With r2SCAN meta-GGA, we obtain for the (010) surface of KLiYF5 (P21/c) (ending in F over Li, from the bulk band edges) an ionization potential of 8.8 eV.